First-principles data

Q: What does r²SCAN-D4/SMD//B3LYP-D4 give for the wet-etch step in which H3PO4 in water breaks the Si-N bond of the SiCN cluster model Si(OH)3-NHSi(CH3)3 (3 additional explicit H₂O, etchant at 1 mol L⁻¹, associative reaction path) (remark: this method missed its lab check)?
A: The Gibbs energy of the reactant complex relative to the separated reactants (25 °C) is -5.0 kJ/mol, the Gibbs energy of the first transition state relative to the separated reactants (Si-O forms, 25 °C) is 7.6 kJ/mol, the Gibbs energy of the intermediate relative to the separated reactants (adduct, 25 °C) is -7.2 kJ/mol, the Gibbs energy of the second transition state relative to the separated reactants (Si-N breaks and H transfer, 25 °C) is 9.9 kJ/mol and the Gibbs energy of the product complex relative to the separated reactants (25 °C) is -73.7 kJ/mol.

Task: estimate the ωB97M-V/SMD//B3LYP-D4 result for the aqueous cleavage of the Al-O bond of [Al(OH)(H2O)4-OH2]²⁺ by water (extra explicit H2O: 3, medium: pure water, reaction: water exchange) (remark: this method missed its lab check; continuum solvation is poor at so high a charge).
Answer: Gibbs energy of the reactant complex relative to the separated reactants (25 °C) -18.7 kJ/mol, Gibbs energy of the transition state relative to the separated reactants (Al-O breaks, 25 °C) 12.9 kJ/mol and Gibbs energy of the product complex relative to the separated reactants (25 °C) -20.6 kJ/mol

Task: estimate the PBE0-D3(BJ)/SMD//B3LYP-D4 result for the reaction in which two HF molecules split the Si–O bond of Si(OSiH3)2(CH3)–OSiH3 (a cluster model of a low-dielectric-constant organosilicate) in water (3 extra explicit H2O, [preassociated etchant] = 1 M, direct route, no adduct) (remark: this method missed its lab check).
Answer: Gibbs energy of the reactant complex relative to the separated reactants (25 °C) 31.5 kJ/mol, Gibbs energy of the transition state relative to the separated reactants (Si-F forms, Si-O breaks and 5 H transfers, 25 °C) 79.5 kJ/mol and Gibbs energy of the product complex relative to the separated reactants (25 °C) 31.5 kJ/mol

Q: What does ωB97M-V/C-PCM//B3LYP-D4 give for the aqueous cleavage of the Si-O bond of Si(CH2Cl)(OH)2-OSiH3 (a cluster model of a low-k film or a silane's monolayer) by H3PO4 (3 further explicit waters, etchant at 1 mol/L, associative path) (remark: this method missed its lab check)?
A: The Gibbs energy of the reactant complex relative to the separated reactants (25 °C) is 16.0 kJ/mol, the Gibbs energy of the first transition state relative to the separated reactants (Si-O forms, 25 °C) is 49.8 kJ/mol, the Gibbs energy of the intermediate relative to the separated reactants (adduct, 25 °C) is 44.9 kJ/mol, the Gibbs energy of the second transition state relative to the separated reactants (Si-O breaks and H transfer, 25 °C) is 82.4 kJ/mol and the Gibbs energy of the product complex relative to the separated reactants (25 °C) is 22.1 kJ/mol.

Task: estimate the ωB97M-V/SMD//B3LYP-D4 result for the wet-etch step in which HCl in water breaks the Nb-O bond of the Nb2O5 cluster model NbO(OH)2-ONbO(OH)2 (pathway with the new ligand coordinating to the metal first, 3 additional explicit waters, preformed etchant complex at 1 mol/L) (remark: this method missed its lab check; includes the metal's uptake of water; the metal may hold too few waters; forms with a further bridge, which can be much lower, were left out).
Answer: Gibbs energy of the reactant complex relative to the separated reactants (25 °C) -38.7 kJ/mol, Gibbs energy of the first transition state relative to the separated reactants (Nb-Cl forms, 25 °C) -11.3 kJ/mol, Gibbs energy of the first intermediate relative to the separated reactants (with the bond whole and a new group other than water on the metal, 25 °C) -56.1 kJ/mol, Gibbs energy of the second transition state relative to the separated reactants (2 H transfers, 25 °C) -1.5 kJ/mol, Gibbs energy of the second intermediate relative to the separated reactants (with the bond whole and a new group other than water on the metal, 25 °C) -31.1 kJ/mol and Gibbs energy of the third transition state relative to the separated reactants (Nb-O breaks, 25 °C) 2.8 kJ/mol

Q: What does r²SCAN-D4/SMD//B3LYP-D4 give for the aqueous cleavage of the In-O bond of [In(OH)3-OSi(OH)3]⁻ (a cluster model of a silicate of In) by H2O2 (keeping its O-O bond) (3 further explicit waters, etchant at 1 mol/L, a path on which the metal first binds the new group) (remark: this method missed its lab check; includes the metal's uptake of water; the metal may hold too few waters; forms with a further bridge, which can be much lower, were left out)?
A: The Gibbs energy of the reactant complex relative to the separated reactants (25 °C) is -19.0 kJ/mol, the Gibbs energy of the first transition state relative to the separated reactants (In-O forms, 25 °C) is -8.0 kJ/mol, the Gibbs energy of the first intermediate relative to the separated reactants (with the bond whole and a new group other than water on the metal, 25 °C) is -14.2 kJ/mol, the Gibbs energy of the second transition state relative to the separated reactants (2 H transfers, 25 °C) is 1.9 kJ/mol, the Gibbs energy of the second intermediate relative to the separated reactants (with the bond whole and a new group other than water on the metal, 25 °C) is 3.8 kJ/mol and the Gibbs energy of the third transition state relative to the separated reactants (In-O breaks, 25 °C) is 12.4 kJ/mol.

Task: estimate the PBE0-D3(BJ)/SMD//B3LYP-D4 result for the aqueous Si(OSiH3)2F-OSiH3 + NH2O⁻ reaction (Si–O cleavage, SiO2 cluster model) (3 additional explicit H₂O, etchant at 1 mol L⁻¹, associative reaction path) (remark: this method missed its lab check).
Answer: Gibbs energy of the reactant complex relative to the separated reactants (25 °C) 29.0 kJ/mol, Gibbs energy of the first transition state relative to the separated reactants (Si-O forms and H transfer, 25 °C) 47.5 kJ/mol, Gibbs energy of the first intermediate relative to the separated reactants (adduct, 25 °C) -26.0 kJ/mol, Gibbs energy of the second transition state relative to the separated reactants (Si-O forms, 25 °C) 18.4 kJ/mol, Gibbs energy of the second intermediate relative to the separated reactants (adduct, 25 °C) 1.9 kJ/mol and Gibbs energy of the third transition state relative to the separated reactants (Si-O breaks, 25 °C) 30.4 kJ/mol

Task: estimate the ωB97M-V/C-PCM//B3LYP-D4 result for the aqueous oxidation of the Si-Ge bond of Si(GeH3)2(OH)-GeH3 (a cluster model of SiGe) by peracetic acid (3 further explicit waters, etchant at 1 mol/L, multistep oxidation) (remark: this method missed its lab check).
Answer: Gibbs energy of the reactant complex relative to the separated reactants (25 °C) 25.9 kJ/mol, Gibbs energy of the first transition state relative to the separated reactants (Si-O forms and 2 H transfers, 25 °C) 93.1 kJ/mol, Gibbs energy of the intermediate relative to the separated reactants (adduct, 25 °C) 79.9 kJ/mol, Gibbs energy of the second transition state relative to the separated reactants (Ge-O forms, Si-Ge breaks and O-O breaks, 25 °C) 92.1 kJ/mol and Gibbs energy of the product complex relative to the separated reactants (25 °C) -430.7 kJ/mol